crystal; space group; theory; bulk modulus B [GPa]
triclinic GdGe₂₈NaSe₂₄Te₆; P1, no. 1; r²SCAN; 24
Mg10Sb2Te7; Imm2; r2SCAN+rVV10; 38